GGA-PBEsol run on W₄V₅Ta in No. 123, (110) face, 8.7 Å film finished: γ_surf = 3.03 J m⁻²
DFT-LDA run on CoV₂BaO₈ in No. 147, (101̄0) face, 13.4 Å film finished: net magnetic moment μ = 0.08 μB/atom
MACE-MPA-0+D3(BJ) (machine-learned potential) run on Sr8S2Te5Se in Immm finished: S-wave velocity of the polycrystalline material = 2.340 km s⁻¹, Debye temperature Θ_D from the average sound velocity = 240.3 K
r2SCAN meta-GGA run on In₁₀NiLa₂ in No. 139 (remark: doubtful) finished: DOS within ~0.4 eV of E_F = 0.417 states/eV per atom
r2SCAN meta-GGA run on Zn₂Cd₄S₅Se in No. 156, Sb_{Cd} (site 1 of 4), 1 in 12 finished: energy of substitution = 2.85 eV
HSE06 hybrid DFT run on Sr3BeN2O in P4/mmm, (110) surface, 5.3 Å film finished: mean nearest-neighbour (NN) spacing = 2.041 Å, vertical distance between the film's topmost and bottommost nuclei = 2.787 Å, minimum distance between any two atoms = 1.553 Å
PET-OMAD-S (machine-learned potential) run on Nb₂CN in No. 44, (100) face, 8.9 Å film finished: γ_surf = 2.81 J m⁻²
HSE06 hybrid DFT run on In₂NAs in No. 26, (110) face, 6.7 Å film finished: calculated minimum direct band gap = 1.536 eV